DFT results

We ran r²SCAN on Ti3Mn4Al [P4/mmm] and found that its heat of formation is -0.19 eV per atom. When LuCmTe3 [Cmcm] is calculated with r2SCAN+rVV10, the heat of formation is -1.54 eV per atom. We ran r2SCAN+rVV10 on Sr3La3ScTe8 [R-3m] and found that its heat of formation is -1.82 eV per atom. We ran r²SCAN on Ca2AgAu2 [Immm] and found that its heat of formation is -0.67 eV per atom. When RaNi3V2O8(OH)2 [R-3m] is calculated with r2SCAN+U, the heat of formation is -2.01 eV per atom. We ran r²SCAN on La2YSnC [P4/mmm] and found that its heat of formation is -0.63 eV per atom. We ran r2SCAN+rVV10 on Cs2Pb2UTe6 [C2/m] and found that its heat of formation is -0.78 eV per atom. We ran r2SCAN+rVV10 on KY2I7 [Cmmm] and found that its heat of formation is -1.51 eV per atom.